Simulation summary

We ran HSE06//r2SCAN+rVV10 on the reaction Cl(g) → Cl(surface) on Ge(111):Cl with one Cl on every top-layer Ge atom, plus 3.2 adsorbed Cl per nm² (simulation cell with a 1.25 nm² cross-section parallel to the surface) (remark: r2SCAN+rVV10 missed its lab check on metals; a rebuilt layer, which a real surface needn't reach) and found that its mean energy change of the reaction on going from zero to this coverage is -1.85 eV.
We ran RPBE//r2SCAN+rVV10 on the reaction 1/2 I2(g) → I(surface) on rearranged bare C54-TiSi2(001) carrying 3.8 adsorbed I per nm² (simulation cell with a 1.57 nm² cross-section parallel to the surface) (remark: not checked against measurements; a rebuilt layer, which a real surface needn't reach; r2SCAN+rVV10's magnetism here may be an artefact) and found that its mean energy change of the reaction on going from zero to this coverage is -1.47 eV and its mean reaction energy between 0.6 nm⁻² and this coverage is -1.49 eV.
When the reaction 1/2 F2(g) → F(surface) on F adsorbed on clean GaN(10-10), coverage 12.2 nm⁻² (simulation cell with a 0.99 nm² cross-section parallel to the surface) is calculated with HSE06//r2SCAN+rVV10 (remark: not checked against measurements; a rebuilt layer, which a real surface needn't reach; this coverage is unstable against its neighbours, or a lower structure was missed), the mean reaction energy between 8.1 nm⁻² and this coverage is -2.59 eV.